DFT results

| Formula | Symmetry | System | Functional | Remark | Net spin moment of the cell [μB] | Largest spin moment on one atom [μB] |
|---|---|---|---|---|---|---|
| Zr3Si3N8 | R3 | neutral N vacancy (next to 2 Si), 28-atom cell | GGA-PBEsol | - | 0.999 | 0.093 |
| SnGe | P3m1 | Mn substituting for Sn, 1 in 18 | HSE03 | - | 3 | 4.031 |
| Ta3NbO10 | Amm2 | As substituting for O (site 3 of 6), 1 in 20 | LDA | - | 1 | 0.654 |
| spherocobaltite (cobaltous carbonate) | - | Fe_Co, 1/8 substitution | GGA-PBE | doubtful: the moment doesn't fit the electron count, so bands are partly filled on this k-mesh | 1.302 | 3.698 |